Calculated properties

With rev-vdW-DF2, we obtain for the (0001) surface of Ti3Nb2Al2 (R-3m) (13.3 Å film) a vacuum work function of 3.4 eV.
Calculations on the (100) facet of orthorhombic Ga2SnSrZn (Imm2, no. 44) (8.9 Å film) with HISS yield a vacuum work function of 4.0 eV.
With DFT (PBEsol), we obtain for a film, in (100) orientation, of MoTaW (about 13 Å thick, with Co for the outermost Mo) a vacuum work function of 4.0 eV.
With DFT (PBEsol), we obtain for the (110) facet of tetragonal BaInP (P4/nmm, no. 129) (9.6 Å film) a vacuum work function of 3.6 eV.
With DFT-LDA, we obtain for the (100) surface of Mo3CrC4 (Imm2) (7.1 Å film) a vacuum work function of 4.6 eV.
With HSE06 hybrid DFT, we obtain for the (010) facet of monoclinic Hf2Se3 (P2_1/m, no. 11) (7.3 Å film) a vacuum work function of 4.6 eV.
Calculations on the (11-20) facet of rhombohedral La2Y3 (R-3m, no. 166) (7.2 Å film) with HSE12 yield a vacuum work function of 2.9 eV.
Calculations on the (100) surface of TiNbO4 (Pmma) (7.8 Å film) with r2SCAN+D3(BJ) yield a vacuum work function of 3.9 eV.
Calculations on the (110) facet of monoclinic ordered Ba0.5Sr1.5Zn (C2/m, no. 12) (4.3 Å film) with HSE06 hybrid DFT yield a vacuum work function of 2.3 eV.
With r2SCAN meta-GGA, we obtain for the (100) facet of tetragonal CoNiTiZn (I-4m2, no. 119) (3.8 Å film) a vacuum work function of 4.2 eV.
With BEEF-vdW, we obtain for a film, in (100) orientation, of Ga2HfMo2 (about 10 Å thick (on the ordered crystal's own axes)) a vacuum work function of 4.5 eV.
Calculations on the (10-10) surface of BaRuV2O8 (P-3m1) (14.3 Å film) with r2SCAN meta-GGA yield a vacuum work function of 4.7 eV.
With HSE12s, we obtain for the (100) facet of tetragonal BaIn3Pt (P4/nmm, no. 129) (7.2 Å film) a vacuum work function of 3.7 eV.
Calculations on a film, in (100) orientation, of SbSc5Se5 (about 12 Å thick (on the ordered crystal's own axes), with In for the outermost Sc) with vdW-DF2 (remark: doubtful) yield a vacuum work function of 5.4 eV.
With r2SCAN meta-GGA, we obtain for the (110) facet of monoclinic N2VZr2 (C2/m, no. 12) (16.4 Å film) a vacuum work function of 2.9 eV.
With vdW-DF-cx, we obtain for the (001) facet of orthorhombic CoMgZr (Cmcm, no. 63) (11.9 Å film) a vacuum work function of 3.1 eV.